Simulation summary

Compound & Functional & Surface energy [J/m²] \\
\hline
A15 W₃Si(210) & r2SCAN & 2.94 \\